{"compound": "β-Si3N4", "space_group": "P63/m", "system": "Tc on Si's site, charge +2, spin 1/2, about Cs symmetry, nucleus: N with 2 Si at 1.78 to 1.81 Å and 1 Tc at 1.82 Å, 1.82 Å from the atom with the most spin, mean of 2 alike", "method": "r²SCAN on HSE06 geometries", "e²Qq/h (¹⁴N) [MHz]": 0.82, "spin-up minus spin-down electron count in the atom's Voronoi cell [electrons]": 0.010}
{"compound": "cubic O₃Y₂", "space_group": "Ia-3, #206", "system": "defect pair of a F-for-O substitution and interstitial H, charge -1, spin 1/2, about C1 symmetry, nucleus: Y with 5 O at 2.20 to 2.34 Å and 1 F at 2.35 Å, with the most spin", "method": "HSE06", "remark": "hardly checked against measurements for such a metal; the orbital term is left out, and may be large; the isotropic part lacks core polarization", "smallest-magnitude principal value of the ⁸⁹Y hyperfine tensor [MHz]": -51.0, "intermediate-magnitude principal value of the ⁸⁹Y hyperfine tensor [MHz]": -51.3, "⁸⁹Y hyperfine A-tensor eigenvalue of largest magnitude [MHz]": -59.1}
{"compound": "the sublimation 1/2 Mg2(hmds)2(C4H9)2(s) → MgC10H27NSi2(g) (C4H9 has SMILES [CH2-]CCC)", "system": "molecular crystal, space group C2/c, 2 formula units per primitive cell", "method": "r²SCAN+rVV10//rev-vdW-DF2", "remark": "the same calculation in rev-vdW-DF2 missed its lab check on differences between like compounds", "static-lattice sublimation energy [kJ/mol]": 181.8, "sublimation enthalpy at 298 K, estimated as the static lattice energy magnitude minus 2RT [kJ/mol]": 176.8}
{"compound": "α-cristobalite SiO2(101) with 4.9 single silanols per nm²", "system": "band of the bend of OH bonded to Si (the higher in wavenumber of 2 such; one mode per cell) at the reacting site before the step O-Hf(C5H5)2Cl* + H2O → O-Hf(C5H5)2(OH)* + HCl (earlier: HfCp2Cl2 binds at O-H and loses Cl as HCl), 1.6 nm² cell", "method": "r²SCAN+rVV10", "remark": "not checked against measurements", "infrared intensity per cell for polarization perpendicular to the surface [km/mol]": 2.2}
{"compound": "beryllium-doped germanium (Fd-3m) with a substitutional dopant concentration of 3.4×10²⁰ cm⁻³ (0.781 at.%)", "system": "periodic dopants in charge state q = 0, undoped lattice parameters from r2SCAN, w/o SOC, CB edge taken as Ec(L)", "method": "LAK on r²SCAN geometries", "remark": "not checked against measurements", "conduction band energy at the Γ point with respect to the CBM in the pristine host [eV]": 0.032, "doping-induced shift of the Γ valley relative to the conduction band edge [eV]": 0.007, "energy separation of the Δ valley at 0.81 ΓX from the conduction band edge in the undoped material [eV]": 0.300, "doping-induced shift of the conduction band valley at 0.81 of the way from Γ to X relative to the band edge [eV]": -0.002}
{"compound": "a-In–Ga–Zn–O with cation ratio In:Ga:Zn = 5:1:3", "system": "Zn atom (bonded to 4 O; 2.05 Å from the defect) at an O vacancy (charge +2; the missing O was bonded to 1 In, 1 Ga and 1 Zn; nearest metals Ga at 1.8 Å, Zn at 2.1 Å, In at 2.4 Å, Zn at 3.3 Å and In at 3.4 Å)", "method": "r2SCAN", "remark": "not checked against measurements; a learned potential made the glass; without the cell's charged background, about 0.2 eV higher per unit of positive charge; with the core hole its sign may differ", "initial-state contribution to the Zn 1s binding energy shift from the average over Zn atoms in the defect-free film [eV]": 0.60, "ΔEB(Zn 1s, initial state) with respect to the same site in the defect-free cell [eV]": 0.67}
{"compound": "4H-CSi", "space_group": "P6₃mc, #186", "system": "defect pair of a Si antisite on the C site and interstitial O, 4H polytype, charge 0, on the C site with 4 Si at 1.89 Å, atom: Si with 1 O at 1.61 Å and 3 Si at 2.11 to 2.14 Å, part of the defect", "method": "r²SCAN ΔSCF", "remark": "such values missed their lab check; the frozen core may make Si's shifts 10 to 20% too large", "Si 2p binding energy minus its site-averaged value in the defect-free lattice [eV]": -2.29, "initial-state Si 2p binding-energy shift with respect to the Si site average in the pristine crystal [eV]": -2.12, "screening contribution to the Si 2p binding-energy shift vs. the silicon site average in the pristine crystal [eV]": -0.17}
{"compound": "CH₃CH₂OH* → CH₃CH₂O* + H* on Ru(0001) precovered with 2.9 CH₂CHCH₂/nm²", "system": "cell cross-section 1.02 nm^2", "method": "harmonic transition-state theory on RPBE//rev-vdW-DF2", "log10 kb (s⁻¹ per site, unit coverages) at 300 °C": 4.6}
{"compound": "indium gallium zinc oxide (InGaZnO₄)", "space_group": "P2/m, #10", "system": "defect pair of a Sn-for-In substitution and a W-for-In substitution, cation-ordered, two In sites, one 6-fold O-coordinated at a mean 2.19 Å, the other 6-fold O-coordinated at a mean 2.19 Å, total moment 1 μB (charge +3) and 2 μB (charge +2), metastable at charge +2", "method": "HSE06", "remark": "the pair isn't bound at some charges", "mass-weighted structural difference ΔQ = (Σ mi ΔR_i²)^½ between charge states +3 and +2 [amu^½ Å]": 1.97, "largest atomic displacement between the +3 and +2 charge states [Å]": 0.14}
{"compound": "Al₀.₂₅Ga₀.₇₅N coherently grown on (0001)-oriented GaN", "system": "N vacancy (charge -1; 3.6 Å into the GaN from the interface at the N face (000-1) of GaN; nearest its centre are Ga at 1.8 Å, Ga at 1.8 Å and Ga at 1.8 Å) in a stack", "method": "PBEsol on HSE06 geometries", "remark": "atoms' shifts narrowly missed their lab check; one small model of the interface; the alloy is an ordered stand-in", "mean initial-state Ga 2p core-level shift (CLS) in binding energy due to the defect for 3 atoms at 1.8 Å from its centre (lower in value of 2 inequivalent sets there) [eV]": -0.31, "change in Ga 2p binding energy on introducing the defect (initial-state model, single atom, higher in value of 2 kinds of site 1.8 Å from the defect centre) [eV]": -0.26, "defect-induced N 1s BE shift without final-state effects (mean of 3 atoms 3.0 Å from the defect center) [eV]": -0.20, "defect-induced N 1s BE shift without final-state effects (mean of 2 atoms 3.1 Å from the defect center) [eV]": -0.26, "defect-induced N 1s BE shift without final-state effects (mean of 2 atoms 3.2 Å from the defect center) [eV]": -0.44, "initial-state Ga 2p binding energy shift due to the defect, for a single atom 3.2 Å from the defect centre [eV]": -0.38}
{"compound": "Ni2Al3", "space_group": "P-3m1", "system": "Ga on Al's site, the lowest of the inequivalent sites, rich limits set by the pure elements or spontaneous vacancies, ignoring other compounds", "method": "optB86b-vdW on r²SCAN geometries", "remark": "not checked against measurements", "dissolution energy of Ga from bulk Ga (Ni-rich) [eV]": -0.71, "dissolution energy of Ga from bulk Ga (Al-rich) [eV]": 0.31}
{"compound": "Mo substituting for Al at the coincidence interface of NiAl(110) with O-terminated α-quartz SiO2(0001)", "system": "substituting for Al 1.1 Å from the interface plane, one solute atom per 1.74 nm², matched at 15:8 surface cells, rotated by 30°, SiO2 strained by 2.9% and 0.8%", "method": "r2SCAN", "remark": "not checked against measurements; an idealized interface, with no sites tried inside the SiO2; the partner has distorted", "energy change on moving the solute from a substitutional site in bulk NiAl to the segregation site [eV]": -0.42}
{"compound": "Ge₄S₃Se", "space_group": "P-1, #2", "system": "Hf-for-Ge substitution, chemically ordered alloy, 2i site, 3 S neighbors, mean bond length 2.44 Å", "method": "DD-RSH-CAM", "remark": "a further charge may be stable", "most positive thermodynamically stable charge state [e]": 2, "lowest charge state that is stable [e]": 0.00}
{"compound": "cubic SrTiO₃ (Pm-3m) doped with Mo on 3.7% of the Ti sites (6.2×10²⁰ cm⁻³)", "system": "periodic array of neutral dopants, at the undoped r2SCAN lattice, site symmetry 4/mmm, no spin-orbit coupling", "method": "r2SCAN", "remark": "not checked against measurements; another form is close in energy, and other methods may prefer it; its carriers are neither clearly free nor bound", "magnetic moment per dopant atom [μ_B]": 2, "atom-resolved magnetic moment M(Mo) [μ_B]": 1.19, "contribution of Mo's neighbours to the magnetic moment [μ_B]": 0.04}
{"compound": "polar o-phase HfO₂ (Pca2_1) doped with La on 6.25% of cation sites, with 1.56% of the O sites vacant for charge compensation and a further 1.56% vacant uncompensated", "system": "stress-free, single Hf₃₀La₂O₆₂ special quasirandom structure, collective polarization reversal through the Pbcm intermediate with oxygen crossing the cation planes", "method": "PBEsol", "remark": "the same calculation in r2SCAN+rVV10 missed its lab check; an electronic state is unsure; real films switch at far lower fields", "intrinsic Ec from the steepest slope of the path (forward) [MV/cm]": 17.8, "ideal coercive field from the steepest point of the switching energy profile, backward [MV/cm]": 17.8}
{"compound": "wurtzite Al₀.₆₇Sc₀.₃₃N(0001) film sandwiched between two Pt(111) electrodes under short-circuit boundary conditions", "system": "t = 8 cation planes, chain-ordered alloy with zigzag chains of the less abundant cation, fcc Pt lattice-matched to the film by strain, abrupt single-domain model, top interface with a complete Ga layer in place of the film's outermost cations, P away from the top interface", "method": "r²SCAN+rVV10", "remark": "not checked against measurements", "top-contact Schottky barrier for electrons minus that of the stoichiometric contact [eV]": -0.24}
{"compound": "bixbyite In₂O₃", "space_group": "Ia-3, #206", "system": "defect pair of a Sn-for-In substitution and a vacancy on the In sublattice, first In site 6-coordinate by O, mean 2.18 Å, second In site 6-coordinate by O, mean 2.19 Å, spin-only moments 1 μB (charge +1) and 0 μB (charge 0)", "method": "DD-r²SCAN + one-dimensional multiphonon theory with HSE06 coupling", "remark": "one charge is never the lowest (negative U); other routes probably dominate; such values missed their lab check badly, and real capture can be far faster", "direct NMP electron capture cross section, 300 K, charge state +1 [cm²]": 3.4e-17}
{"compound": "hydroxylated hexagonal La2O3(0001), with 10.0 OH per nm²", "system": "surface O atom (bonded to 2 La, and to Si of the adsorbate; 0.1 Å above the adsorbate-free surface's top heavy atom) beside reacted SiHCl3 (split into Cl2HSi (on O) and Cl (on La)), coverage 0.83 per nm²", "method": "r²SCAN on r²SCAN+rVV10 geometries", "remark": "one of several forms of this termination; the surface is metastable, as it has a lower form; other products may be lower", "net Bader charge of the oxygen atom in the ground state [e]": -1.55}
{"compound": "niobium boride (NbB₂)", "space_group": "P6/mmm, #191", "system": "vanadium diffusion via vacancies, substitutional on the Nb site, paired with V_Nb", "method": "r2SCAN", "remark": "this method missed its lab check; the ideal crystal is unstable in this method", "activation energy for diffusion with a frozen-in vacancy concentration [eV]": 5.58}
{"compound": "thermal ALD of TiAl on Al-terminated γ-TiAl(110) from TiCl4, then Al(CH3)2Cl, then H2", "system": "doses: 10 Pa for 2 s then 100 Pa for 10 s then 100 Pa for 10 s, with 5 s purges", "method": "a mean-field microkinetic model on RPBE//rev-vdW-DF2 (worse than guessing on published processes)", "remark": "this model missed its lab check; saturation is unsure, as dense layers rebuild the surface; no growth of TiAl, with solid C favoured; that may be false, as this functional puts deposition too far uphill; not yet steady", "net Al loading per cycle at T = 300 °C [atoms/nm²]": 0.13, "net Ti loading per cycle at T = 300 °C [atoms/nm²]": 0.00}
{"compound": "Ir", "space_group": "Fm-3m, #225", "system": "Arᵢ migration, p(Ar) = 1 bar, dilute-solution approximation, compound formation neglected", "method": "r²SCAN + harmonic transition-state theory", "remark": "not checked against measurements; the small cell strains the interstitial, raising its energy; the small cell strains the saddle, raising its energy", "log10 permeability in atoms/(m·s) at 100 °C": -212.2, "log10 permeability in atoms/(m·s) at 400 °C": -110.7, "log10 permeability in atoms/(m·s) at 800 °C": -63.6}
{"compound": "a 4-layer stack of GaS in AbbA BccB CbbC BccB stacking", "system": "sites lettered from the bottom, anions in capitals", "method": "LDA", "remark": "not checked against measurements", "avg. ESP at layer 2 atoms minus avg. ESP at layer 1 atoms (bottom-up numbering) [mV]": -17.5, "avg. ESP at layer 3 atoms minus avg. ESP at layer 2 atoms (bottom-up numbering) [mV]": 1.0, "avg. ESP at layer 4 atoms minus avg. ESP at layer 3 atoms (bottom-up numbering) [mV]": -6.3}
{"compound": "BN", "space_group": "F-43m", "system": "C on B's site next to Mg on B's site, charge -2", "method": "r2SCAN", "atoms-in-molecules (AIM) charge of one nitrogen atom 0.9 Å from the defect's center [e]": -1.92, "atoms-in-molecules (AIM) charge of one nitrogen atom 1.9 Å from the defect's center [e]": -1.82, "atoms-in-molecules (AIM) charge of one boron atom 2.0 Å from the defect's center [e]": 2.20, "atoms-in-molecules (AIM) charge of one nitrogen atom 2.2 Å from the defect's center [e]": -2.24, "atoms-in-molecules (AIM) charge of one boron atom 2.3 Å from the defect's center [e]": 2.19, "N Bader charge averaged over 2 atoms located 2.4 Å from the center of the defect [e]": -2.19}
{"compound": "amorphous GaZnO_x (Ga/Zn = 2/1)", "system": "Zn atom (bonded to 4 O; 2.63 Å from the defect) at interstitial H (charge +1; as a hydroxyl; nearest metals Ga at 2.5 Å, Zn at 2.6 Å, Ga at 3.2 Å, Zn at 3.3 Å and Ga at 3.3 Å)", "method": "r2SCAN", "remark": "not checked against measurements; a learned potential made the glass; includes a lasting rearrangement of the glass; without the cell's charged background, about 0.2 eV higher per unit of positive charge; with the core hole its sign may differ", "initial-state contribution to the Zn 1s binding energy shift from the average over Zn atoms in the defect-free film [eV]": 0.43, "ΔEB(Zn 1s, initial state) with respect to the same site in the defect-free cell [eV]": 0.06}
{"compound": "gaseous Hf(NMe2)3(OSiH3)", "system": "name: tris(dimethylamido)(siloxo)hafnium", "method": "binary-encounter-Bethe (BEB) theory on G0W0 levels//ωB97X-D3(BJ)", "remark": "not checked against measurements", "total electron ionization cross section at 10 eV [Å²]": 0.882, "total electron ionization cross section at 12 eV [Å²]": 2.33, "total electron ionization cross section at 15 eV [Å²]": 5.95, "total electron ionization cross section at 20 eV [Å²]": 14.2, "total electron ionization cross section at 30 eV [Å²]": 25.8, "total electron ionization cross section at 50 eV [Å²]": 35.0}
{"compound": "amorphous Ga-Zn oxide (Ga:Zn = 1:5)", "system": "Zn atom (bonded to 5 O at 1.99 to 2.25 Å), defect-free, quenched sample 3", "method": "r²SCAN with semicore states", "remark": "such values missed their lab check; a learned potential made the glass", "QCC C_Q for Zn-67 [MHz]": 25.5}
{"compound": "clean AlAs(110)", "system": "reaction SbH3(g) → SbH2* + H* (dissociative adsorption; SbH2 goes to the Al atom and H to the As atom) at two bonded surface atoms (bare Al and bare As), 1.36 nm² cell", "method": "rev-vdW-DF2//r²SCAN+rVV10", "remark": "r2SCAN+rVV10 missed its lab check on barriers", "E(TS) − E(adsorbed reactants) [eV]": 0.79, "ETS relative to the separated reactants [eV]": 0.11, "Ea,rev [eV]": 0.46}
{"compound": "oxygen-modified NiSi(010) (initially bare, 0.9 adsorbed O/nm², Pnma indexing with b as the smallest lattice constant)", "system": "1.13 nm^2 surface supercell", "method": "r²SCAN+rVV10", "remark": "a rebuilt layer, which a real surface needn't reach; from a provisional projection; the starting surface has a lower form", "average Si-Ni back-bond ICOHP before surface modification (bonds that stay intact, surface Si that receives 1 added O) [eV]": -1.83, "mean ICOHP per intact Si–Ni back bond in the modified surface, surface Si carrying 1 added O [eV]": -2.20}
{"compound": "Ge₄SSe₃", "space_group": "P-1, #2", "system": "interstitial Ru, ordered structure, atoms exchanged with the bulk elements", "method": "rev-vdW-DF2 with HSE06 band edges", "remark": "a lower state may be missing; not checked against measurements", "defect formation enthalpy with the Fermi energy at midgap [eV]": 1.36, "energetically most favorable charge state, Fermi level halfway between VBM and CBM [e]": 0.00}
{"compound": "hydroxylated (001) face of anatase-phase TiO₂ bearing 4.7 terminal OH groups per square nanometer", "system": "surface O atom (bonded to 2 Ti, and to Ti of the adsorbate; 1.0 Å below the adsorbate-free surface's top heavy atom) beside the adsorbed product of the step O-H* + TiCl4 → O-TiCl3* + HCl, adsorbed at an areal density of 0.78/nm²", "method": "r²SCAN on r²SCAN+rVV10 geometries", "remark": "the real surface's full reconstruction is left out; the product may have lower forms", "net Bader charge of the oxygen atom in the ground state [e]": -1.17, "atoms-in-molecules (AIM) charge on O with the core vacancy present and its charge counted [e]": -0.76}
{"compound": "m-HfO₂", "system": "defect pair of a Si-for-Hf substitution and interstitial Cu, charge 0, C1 symmetry, local vibrational mode: the 2nd highest of 2, mainly a stretch of O-Si", "method": "HSE06 at r²SCAN's lattice", "remark": "its lab check passed, but had no case like this", "vibrational frequency in the harmonic approximation [cm-1]": 920}
{"compound": "amorphous Ga₂O₃ (a-Ga₂O₃)", "system": "Ga atom (bonded to 5 O; 2.62 Å from the defect) at interstitial H (charge +1; as a hydroxyl; nearest metals Ga at 2.5 Å, Ga at 2.5 Å, Ga at 2.6 Å, Ga at 2.8 Å and Ga at 2.8 Å)", "method": "r2SCAN", "remark": "not checked against measurements; a learned potential made the glass; without the cell's charged background, about 0.2 eV higher per unit of positive charge; with the core hole its sign may differ", "initial-state contribution to the Ga 1s binding energy shift from the average over Ga atoms in the defect-free film [eV]": 0.24, "ΔEB(Ga 1s, initial state) with respect to the same site in the defect-free cell [eV]": 0.22}